Computed values

Compound  Symmetry  Method  Result
AgIn$_{4}$Bi  C2/m  DFT (r2SCAN)  average Bader charge of Ag -0.38 e; average Bader charge of In 0.18 e; average Bader charge of Bi -0.34 e
scheelite RbRuO$_{4}$  -  DFT (r2SCAN)  average Bader charge of Rb 0.91 e; average Bader charge of Ru 2.29 e; average Bader charge of O -0.80 e
ordered Mg$_{0.5}$Hg$_{0.5}$Te  R3m  r2SCAN+rVV10  average Bader charge of Mg 1.60 e; average Bader charge of Hg 0.18 e; average Bader charge of Te -0.89 e
SnSbTe$_{2}$  P4/mmm  r2SCAN+rVV10  average Bader charge of Sn 0.67 e; average Bader charge of Sb 0.28 e; average Bader charge of Te -0.47 e
AgBrCl6  P-1  r2SCAN+rVV10  average Bader charge of Ag 0.69 e; average Bader charge of Br 0.66 e; average Bader charge of Cl -0.23 e
VNCl4  P-1  r2SCAN+U+rVV10  average Bader charge of V 1.93 e; average Bader charge of N -0.72 e; average Bader charge of Cl -0.30 e
YbPo  Fm$\bar{3}$m  r2SCAN+rVV10  average Bader charge of Yb 1.39 e; average Bader charge of Po -1.39 e
BaNp4O12  C2/m  r2SCAN+U  average Bader charge of Ba 1.61 e; average Bader charge of Np 2.83 e; average Bader charge of O -1.08 e
Hf$_{3}$NbRu$_{2}$  P4/mmm  DFT (r2SCAN)  average Bader charge of Hf 1.28 e; average Bader charge of Nb -0.57 e; average Bader charge of Ru -1.64 e
CsV$_{2}$SbO$_{8}$  P$\bar{3}$  DFT (r2SCAN)  average Bader charge of Cs 0.92 e; average Bader charge of V 2.29 e; average Bader charge of Sb 3.20 e; average Bader charge of O -1.09 e
Hf$_{10}$AuSn$_{7}$  P$\bar{3}$1m  DFT (r2SCAN)  average Bader charge of Hf 1.13 e; average Bader charge of Au -1.55 e; average Bader charge of Sn -1.40 e
lithium tetrachlorogallate  P2$_{1}$/c  DFT (r2SCAN)  average Bader charge of Li 0.92 e; average Bader charge of Ga 1.65 e; average Bader charge of Cl -0.64 e